Calculations on Ba₂HfTiRh₂P₄ (C222) with r²SCAN yield a mean nearest-neighbour (NN) distance of hafnium for a coordination number of 4 of 2.524 Å.

Calculations on HfZrTi₂Ni₄Ge₄ (Pm) with HSE yield a mean nearest-neighbour (NN) distance of hafnium for a coordination number of 4 of 2.506 Å and a mean nearest-neighbour (NN) distance of zirconium for a coordination number of 4 of 2.508 Å.